First-principles data

| Compound | Case | Functional | Remark | Result |
|---|---|---|---|---|
| a-SiO2 between two TiN(001) contacts (1.7 extra O/nm²) | O atom (bonded to 2 Si at 1.71 Å and 1 Ti at 2.19 Å; 2.1 Å into the amorphous SiO2 from the electrode's outer plane) in a stack | PBEsol ΔSCF on r2SCAN geometries | atoms' shifts narrowly missed their lab check; one small model of the interface; the oxide's binding energies are probably too high | E_B(O 1s) relative to E_F, calibrated to one measured peak 532.61 eV |
| amorphous InGaZnO4 surface with OH at an areal density of 6.9 nm⁻² | surface O atom (bonded to H and Ga, and to Hf of the adsorbate; 1.0 Å below the adsorbate-free surface's top heavy atom) beside the adsorbed product of the step O-H* + Hf(NMe2)4 → O-Hf(NMe2)3* + HNMe2, θ = 0.86 nm⁻² | HSE06 ΔSCF on r2SCAN+rVV10 geometries | its lab check passed, but had no case like this; one small patch, and a learned potential made the glass; the surface is metastable, as it has a lower form; the product may have lower forms | O 1s core ionization energy (relative to the vacuum level of the surface with no adsorbate, calibrated using one experimental peak) 536.19 eV; XPS chemical shift of O 1s from the substrate component 1.66 eV |
| hydroxylated rutile SnO2(110), with 4.7 terminal OH and 4.7 bridging OH per nm² | surface O atom (bonded to Sn, and to Mo of the adsorbate; 0.1 Å above the adsorbate-free surface's top heavy atom) beside the adsorbed product of the step O-H* + MoO2Cl2 → O-MoO2Cl* + HCl, coverage 0.78 per nm² | PBEsol ΔSCF on r2SCAN+rVV10 geometries | its lab check passed, but had no case like this; the product may have lower forms | O 1s core ionization energy (relative to the vacuum level of the surface with no adsorbate, calibrated using one experimental peak) 536.04 eV; XPS chemical shift of O 1s from the substrate component 0.10 eV |
| α-cristobalite SiO2(101) with 4.9 single silanols per nm² | surface O atom (bonded to H and Si, and to Hf of the adsorbate; level with the adsorbate-free surface's top heavy atom) beside intact adsorbed Hf(OiPr)4, coverage 0.61 per nm² | PBEsol ΔSCF on r2SCAN+rVV10 geometries | its lab check passed, but had no case like this; at best metastable, as a reacted form is lower | O 1s core ionization energy (relative to the vacuum level of the surface with no adsorbate, calibrated using one experimental peak) 538.73 eV; XPS chemical shift of O 1s from the substrate component 0.79 eV |